First-principles data

Within r2SCAN+rVV10, a polar o-phase (Pca21) ZrO2 (011) film with 12 layers of metal ions and vacuum on both sides (polar along c, both faces bare and identified by their as-cleaved polarity) (remark: not checked against measurements; the film left that phase as it relaxed, and what it became depends on the search) is found to have an average bond length in cation layer 7 from the positive polar surface of 2.131 Å, an average bond length in cation layer 8 from the positive polar surface of 2.128 Å, an average bond length in cation layer 9 from the positive polar surface of 2.135 Å, an average bond length in cation layer 10 from the positive polar surface of 2.123 Å, an average bond length in cation layer 11 from the positive polar surface of 2.145 Å and an average bond length in cation layer 12 from the positive polar surface of 2.117 Å.
a polar o-phase (Pca21) Hf0.5Zr0.5O2 (011) film with 8 layers of metal ions and vacuum on both sides (c as the polar axis, Hf and Zr alternating plane by plane, 37 Å² slab cell with 1 × (F replacing O on its negative face plus F⁻ added on its positive face)) was studied in r2SCAN+rVV10 (remark: not checked against measurements), where its average bond length in cation layer 7 from the positive polar surface equals 2.142 Å and its average bond length in cation layer 8 from the positive polar surface equals 2.080 Å.
Within r2SCAN+rVV10, a polar o-phase (Pca21) HfO2 (101) film with 8 layers of metal ions and vacuum on both sides (biaxially strained by -3%, positive and negative faces capped with OH⁻ and H⁺ respectively, 1 of each per 34 Å² cell, polar axis [001]) (remark: not checked against measurements) is found to have an average bond length in cation layer 7 from the positive polar surface of 2.098 Å and an average bond length in cation layer 8 from the positive polar surface of 2.054 Å.